DFT results

## a-InGaZnO4 obtained at a quenching rate of 3 K ps⁻¹, Ga atom (bonded to 5 O; to 4 O without the defect; 3.65 Å from the defect) at an O vacancy holding one H (charge -1; as H on metal; the missing O was bonded to 1 In, 1 Ga and 2 Zn; nearest metals Ga at 1.2 Å, Ga at 1.7 Å, Ga at 2.8 Å, Zn at 3.0 Å and In at 3.3 Å)
r²SCAN results
remark: not checked against measurements; a learned potential made the glass; it may ionize in a larger cell; metals trap two of the electrons, and in HSE06 such forms are almost never as stable as charge +1; without the cell's charged background, about 0.2 eV higher per unit of positive charge; with the core hole its sign may differ
initial-state Ga 1s binding-energy shift (relative to its element's mean in the defect-free film): 0.12 eV
initial-state Ga 1s binding-energy shift (relative to the same atom without the defect): 0.02 eV